r2SCAN+rVV10 run on hydroxylated hexagonal La2O3(0001), with 10.0 OH per nm², reaction OH* + phenol → OPh* + H2O (surface group's replacement), 1.20 nm² cell (remark: the product isn't quite the equation's) finished: formed La-O bond length in the final state (FS) = 2.56 Å, formed H-O bond length in the final state (FS) = 0.96 Å